Calculated properties

When LiOH [P4/nmm] (under biaxial strain of -1% in the (001) plane) is calculated with PBE+D3(BJ), the static dielectric constant is 7.2.
We ran r2SCAN on Heusler TiCo2Sn [Fm-3m] (remark: doubtful) and found that its density of states within about 0.2 eV of the Fermi level is 0.208 states/eV per atom and its spin polarisation near the Fermi level is 99.16 %.